Crystal  Space group  Theory  Remark  Result
Br1 I4 In1 K4  Cm  PET-MAD-S 1.6+D3(BJ) (machine-learned potential)  -  ω<sub>max</sub>(Γ) of the simulation cell 127.3 cm⁻¹; mixing energy relative to K<sub>4</sub>InBr<sub>5</sub> and K<sub>4</sub>InI<sub>5</sub> in the I4/m structure 4.501 meV/atom
Mo6 Pt1 Sn1  Pm-3  GGA-PBEsol  -  mean atomic volume 16 Å³ per atom
Ir1 Nb1 Ni1 Zn1  I-4m2  GGA-PBEsol  doubtful: two programs disagree under PBEsol  c-axis resistivity–mean free path product 51.27 10⁻¹⁶ Ω m²
YMnCo4  F-43m  r2SCAN meta-GGA  -  magnetization M 1.7 μ_B/atom